Si dangling bond with one back bond each to Ge, O and Si near the SiO2/Si0.5Ge0.5(001) interface (Si0.5Ge0.5 strained to Si), 0.7 Å into the Si0.5Ge0.5 from interface 2, total charge 0, reaction: Si• + H2O → Si-OH + H; LC-ωPBE + transition-state theory with a kT/h prefactor (remark: one path at one site in one model; the bonds that change differ from those named; the released atom ends up bonded, not free; only one step of a longer route, starting from an intermediate; not checked against measurements); common logarithm of the zero-point-corrected back-reaction rate in s⁻¹ at 125 °C 2.1; common logarithm of the zero-point-corrected back-reaction rate in s⁻¹ at 400 °C 6.7
oxygen vacancy near the interface of nitridation-treated SiO2 on the polar surfaces of 4H-SiC, 5.6 Å into the amorphous SiO2 from interface 1, the Si face, (0001), of 4H-SiC against nitrided SiO2, total charge 0, reaction: Si-Si + HF → Si-F + H-Si; RPBE + transition-state theory with a kT/h prefactor (remark: one path at one site in one model; may include a change elsewhere in the stack; more than one step, with one saddle converged; not checked against measurements); common logarithm of the zero-point-corrected back-reaction rate in s⁻¹ at 125 °C -33.5; common logarithm of the zero-point-corrected back-reaction rate in s⁻¹ at 400 °C -14.3